Crystal	Space group	System	Functional	Remark	E_form [eV]
HfTaS2Te2	P3m1	neutral Hf-on-Ta antisite defect (Hf_Ta), supercell size: 24 atoms, reference: pure elements	N12	doubtful: it includes the strain energy of another functional's geometry	-1.66
Al6P3As2Sb	Cm	neutral missing Al atom (v_Al) (site 1 of 6), supercell size: 36 atoms, reference: pure elements	MS-PBEl	doubtful: it includes the strain energy of another functional's geometry	3.39
TlGe3SbTe5	Cm	neutral interstitial Tl (Tl_i), supercell size: 30 atoms, reference: pure elements	DFT-LDA	doubtful: it includes the strain energy of another functional's geometry	0.28
PtGaGe	F-43m	neutral Ge-on-Ga antisite defect (Ge_Ga), supercell size: 24 atoms, reference: pure elements	r²SCAN	-	0.46
Mg4Pd3Au	R-3m	neutral missing Mg atom (v_Mg) (14-fold site), supercell size: 32 atoms, reference: pure elements	r²SCAN	-	2.39
La2NiPtO6	C2/m	neutral H interstitial, 30-atom cell, from the pure elements	r²SCAN+rVV10	not the ground state; doubtful: it includes the strain energy of another functional's geometry	1.21
MgY2S4	Cmc21	neutral interstitial S (S_i), supercell size: 42 atoms, reference: pure elements	HSE	doubtful: it includes the strain energy of another functional's geometry	1.53
LaY4Se5	R-3m	neutral missing Se atom (v_Se) (site 2 of 3), supercell size: 30 atoms, reference: pure elements	r²SCAN+SOC	doubtful: it includes the strain energy of another functional's geometry	4.27
Ca2YCu9	C2/m	neutral missing Ca atom (v_Ca), supercell size: 36 atoms, reference: pure elements	PET-OMat-S (machine-learned potential)	-	1.00
Ga2Al5As7	R3m	neutral missing Al atom (v_Al) (site 4 of 5), supercell size: 42 atoms, reference: pure elements	HSE	doubtful: it includes the strain energy of another functional's geometry	5.07
In5AlP4Sb2	P3m1	neutral Al-on-Sb antisite defect (Al_Sb) (site 2 of 2), supercell size: 36 atoms, reference: pure elements	r²SCAN+D3(BJ)-ATM+SOC	doubtful: it includes the strain energy of another functional's geometry	1.26
LiSrCrF6	P312	neutral missing F atom (v_F), supercell size: 27 atoms, reference: pure elements	SCAN+rVV10	doubtful: it includes the strain energy of another functional's geometry	5.67
MgLa2Y	C2/m	neutral Mg-on-Y antisite defect (Mg_Y), supercell size: 32 atoms, reference: pure elements	GGA-PBEsol	-	0.12
HfWSi	Pnma	neutral missing W atom (v_W), supercell size: 24 atoms, reference: pure elements	vdW-DF3-opt2	doubtful: it includes the strain energy of another functional's geometry	2.17
MgZn5S5Te	P3m1	neutral Zn-on-Mg antisite, 48-atom cell, from the pure elements	HSE	-	1.14
V3WMn4	Pmmm	neutral missing vanadium atom (Va_V) (14-fold site), supercell size: 32 atoms, reference: pure elements	r²SCAN	-	3.59
MoPtNi2	I4/mmm	neutral missing Ni atom (v_Ni), supercell size: 32 atoms, reference: pure elements	r²SCAN+rVV10	-	1.71
Pd3NiSe4	P42/m	neutral Ni vacancy, 32-atom cell, from the pure elements	r²SCAN	-	1.81
Sr3Sb2S4Te2	R-3m	neutral Te interstitial, 33-atom cell, from the pure elements	r²SCAN+rVV10	doubtful: it includes the strain energy of another functional's geometry	2.12
ordered Hf0.5Zr0.5Cr2	F-43m	neutral Cr-on-Hf antisite defect (Cr_Hf), supercell size: 24 atoms, reference: pure elements	r²SCAN	-	1.46
Hf5ZrC4N2	P3m1	neutral C-on-N antisite defect (C_N) (site 1 of 2), supercell size: 48 atoms, reference: pure elements	PET-MAD-S 1.6 (machine-learned potential)	-	1.74
Ba2Au3Cu	Fmmm	neutral missing Au atom (v_Au) (site 1 of 2), supercell size: 36 atoms, reference: pure elements	vdW-DF3-opt2	doubtful: it includes the strain energy of another functional's geometry	1.32
Zr2FeNi9	P4/mmm	neutral Zr-on-Ni antisite (site 4 of 4), 48-atom cell, from the pure elements	r²SCAN+rVV10	doubtful: it includes the strain energy of another functional's geometry	1.22
PuI3 (plutonium(III) iodide)	Cmcm	neutral missing Pu atom (v_Pu), supercell size: 24 atoms, chemical potential limit: Pu-rich	SevenNet-l3i5 (machine-learned potential)	doubtful: it includes the strain energy of another functional's geometry	5.30
Co3Cu3S8	R-3m	neutral missing Co atom (v_Co), supercell size: 28 atoms, reference: pure elements	PET-OMat-S (machine-learned potential)	-	2.96
FeSO4	Pnma	neutral Li interstitial, 48-atom cell, from the pure elements	r²SCAN	-	-0.77
SnSiGe2	Pm	neutral Sn-on-Ge antisite (next to 3 Ge and 1 Sn), 32-atom cell, from the pure elements	r²SCAN	-	0.04
tetragonal sodium tetrahydroaluminate	-	neutral missing Na atom (v_Na), supercell size: 60 atoms, reference: pure elements	DFT-LDA	doubtful: it includes the strain energy of another functional's geometry	3.99
YPt2B2C	I4/mmm	neutral C interstitial, 30-atom cell, from the pure elements	r²SCAN	-	2.79
ordered NbW0.5Mo0.5	P4/mmm	neutral missing Nb atom (v_Nb), supercell size: 32 atoms, reference: pure elements	PET-OMAD-S (machine-learned potential)	-	4.61
Ca2BiO4	Fd-3m	neutral Bi vacancy, 56-atom cell, from the pure elements	HSE	doubtful: it includes the strain energy of another functional's geometry	5.31
MgIn5Se8	I-4m2	neutral missing Se atom (v_Se) (next to 3 In and 1 Mg), supercell size: 28 atoms, reference: pure elements	OFR2	doubtful: it includes the strain energy of another functional's geometry	2.81